First-principles data

reaction Mo(CO)2(PH3)(g) + e⁻ → Mo(CO)2⁺(g) + PH3(g) + 2e⁻ by PBE0-D3(BJ)//ωB97X-D3(BJ) (remark: not checked against measurements) → thermochemical threshold energy at 0 K 9.03 eV
gas-phase reaction Ti(OEt)4 + H2 → TiH(OEt)3 + EtOH by r2SCAN-D4//PBE0-D3(BJ) (remark: not checked against measurements; the saddle lies below the separated products) → activation enthalpy at 298 K (one step, from separated reactants) 127.4 kJ/mol
2H-MoTe2 (monolayer, free-standing), defect: CH_Te by dielectric-dependent range-separated hybrid r2SCAN (remark: such values missed their lab check) → transition level above valence band (0/-1) 0.65 eV, transition level below conduction band (0/-1) 1.26 eV, transition level relative to the vacuum level (0/-1) -4.75 eV
gaseous Se(vinyl)2, name: divinylselenium by r2SCAN-D4//ωB97X-D3(BJ) (remark: not checked against measurements) → vertical ionization energy 7.97 eV, adiabatic ionization energy 7.68 eV